We ran r²SCAN+rVV10 on the reaction [C5H7O2]* + HfCp2Cl2 → Cl* + [C5H7O2]Hf(C5H5)2Cl* (HfCp2Cl2 = dichlorobis(cyclopentadienyl)hafnium) at a full inhibitor layer of acetylacetone (enol) (bound by Hacac → C5H7O2* + ½ H2; 2.5 per nm²), less one molecule per cell, on clean (0001) facet of Ru (1.57 nm² cell) and found that its Bader charge of the reacting Ru atom at the transition state is 0.07 e, its Bader charge of the reacting O atom at the transition state is -1.22 e, its Bader charge of the reacting Hf atom at the transition state is 2.25 e and its Bader charge of the reacting Cl atom at the transition state is -0.66 e.